CaFeSbO5 in C2/c
functional: r2SCAN+U
avg. Bader vol. (Ca): 12.6 Å³
avg. Bader vol. (Fe): 9.6 Å³
avg. Bader vol. (Sb): 8.8 Å³
avg. Bader vol. (O): 14.7 Å³

Zr2Rh3Cu4 in C2/m
functional: r²SCAN
avg. Bader vol. (Zr): 12.4 Å³
avg. Bader vol. (Rh): 17.6 Å³
avg. Bader vol. (Cu): 13.0 Å³

tetragonal VCo8 in I4/mmm
functional: r²SCAN
avg. Bader vol. (V): 9.4 Å³
avg. Bader vol. (Co): 11.2 Å³

CrFe6Ge in Pm-3
functional: r²SCAN
avg. Bader vol. (Cr): 11.4 Å³
avg. Bader vol. (Fe): 12.0 Å³
avg. Bader vol. (Ge): 15.2 Å³

tetragonal Pd2AuAl2 in P4/mbm
functional: r²SCAN
avg. Bader vol. (Pd): 20.9 Å³
avg. Bader vol. (Au): 21.4 Å³
avg. Bader vol. (Al): 6.3 Å³

Ag7Ga in Fm-3m
functional: r²SCAN
avg. Bader vol. (Ag): 17.2 Å³
avg. Bader vol. (Ga): 15.8 Å³

tetragonal Ag2CdSnS4 in I-42m
functional: r2SCAN+rVV10
avg. Bader vol. (Ag): 22.3 Å³
avg. Bader vol. (Cd): 20.4 Å³
avg. Bader vol. (Sn): 18.7 Å³
avg. Bader vol. (S): 27.4 Å³

monoclinic (NO2)ClO4 in C2/c
functional: r2SCAN+rVV10
avg. Bader vol. (N): 6.3 Å³
avg. Bader vol. (Cl): 5.4 Å³
avg. Bader vol. (O): 14.9 Å³

Y3Zn9In2 in Immm
functional: r²SCAN
avg. Bader vol. (Y): 16.5 Å³
avg. Bader vol. (Zn): 18.6 Å³
avg. Bader vol. (In): 23.1 Å³

Ba2Ca6Pt in Fm-3m
functional: r²SCAN
avg. Bader vol. (Ba): 44.6 Å³
avg. Bader vol. (Ca): 39.5 Å³
avg. Bader vol. (Pt): 66.8 Å³

monoclinic C19H10ClNO4 in Cc
functional: r2SCAN+rVV10
avg. Bader vol. (C): 9.4 Å³
avg. Bader vol. (H): 5.8 Å³
avg. Bader vol. (O): 17.1 Å³
avg. Bader vol. (N): 12.5 Å³
avg. Bader vol. (Cl): 26.8 Å³

orthorhombic MgCrB4 in Pbam
functional: r²SCAN
avg. Bader vol. (Mg): 5.1 Å³
avg. Bader vol. (Cr): 9.1 Å³
avg. Bader vol. (B): 10.0 Å³

monoclinic Sc6SnGe2Se3 in C2/m
functional: r²SCAN
avg. Bader vol. (Sc): 11.7 Å³
avg. Bader vol. (Sn): 35.0 Å³
avg. Bader vol. (Ge): 31.2 Å³
avg. Bader vol. (Se): 30.6 Å³

tetragonal YB2C in P4_2/mbc
functional: r²SCAN
avg. Bader vol. (Y): 13.4 Å³
avg. Bader vol. (B): 7.8 Å³
avg. Bader vol. (C): 14.2 Å³

tetragonal HfMoIr6 in P4/mmm
functional: r²SCAN
avg. Bader vol. (Hf): 10.8 Å³
avg. Bader vol. (Mo): 11.6 Å³
avg. Bader vol. (Ir): 16.1 Å³

rhombohedral K2Na2HgSb2 in R-3m
functional: r2SCAN+rVV10
avg. Bader vol. (K): 25.5 Å³
avg. Bader vol. (Na): 13.7 Å³
avg. Bader vol. (Hg): 51.9 Å³
avg. Bader vol. (Sb): 67.3 Å³